First-principles data

At the SevenNet-0 (machine-learned potential) level, monoclinic InGaAlVAs₄ (space group Pm, No. 6) shows a volume of 25.0 Å³ per atom.

According to r2SCAN, rhombohedral RbK₂LaBr₆ (space group R3, No. 146) (remark: without LO-TO splitting) has a top optical phonon of 159 cm⁻¹.

At the B1WC level, MgAg2GeSe4 (space group I-4) (+1.6% uniaxial strain along [100], other dimensions held) shows a calculated smallest direct gap of 1.481 eV, an energy relative to the unstrained cell of 1.262 meV/atom and a uniaxial stress, positive in tension of 1.078 GPa.

At the PET-OMat-S (machine-learned potential) level, Sn3Ge2Si3 (space group P3m1) (at 2 GPa) shows a volume of 25.8 Å³ per atom.